DFT results

Task: estimate the DD-RSH-CAM result for Sc on C's site in 4H-SiC (P63mc) (on the 2b site with 4 Si neighbours at a mean 1.88 Å).
Answer: dNN(Sc–C) at q = +4 2.16 Å, off-centre displacement of the Sc atom at charge +4 1.54 Å, dNN(Sc–C) at q = +3 2.17 Å, off-centre displacement of the Sc atom at charge +3 1.54 Å, dNN(Sc–C) at q = +2 2.18 Å and off-centre displacement of the Sc atom at charge +2 1.54 Å